Formula; Method; Shortest bond from adsorbate Rh to surface Si [Å]; Shortest bond from adsorbate Rh to surface Rh [Å]
atomic Rh adsorbed on Si-terminated MnP-type RhSi(011) (axes b < a < c); rev-vdW-DF2; 2.22; 2.66